First-principles data

ScGa4Al3N8 (Cm) by SCAN+rVV10 -> calculated max. energy gap near EF 3.121 eV, calculated gap between the highest occupied and lowest unoccupied levels 3.121 eV
Mg3Pb5S7Se (Cm), point defect V_S^0 (site 5 of 7), 48-atom host supercell by HSE06 -> calculated max. energy gap near EF 0.205 eV, calculated gap between the highest occupied and lowest unoccupied levels 0.000 eV
ZrGeSiN4 (I2_12_12_1) by PBEsol -> calculated max. energy gap near EF 2.608 eV, calculated gap between the highest occupied and lowest unoccupied levels 2.608 eV
germanium(IV) sulfide (Fdd2), point defect Mn_Ge (site 1 of 2), 1 out of 12 by DD-PBE0 -> calculated max. energy gap near EF 1.919 eV, calculated gap between the highest occupied and lowest unoccupied levels 1.919 eV, net spin magnetization integrated over the cell 3 Bohr magnetons, max. atomic spin moment ms 3.331 Bohr magnetons; vs experiment: undoped GeS2 (amorphous): optical gap = 3.07 eV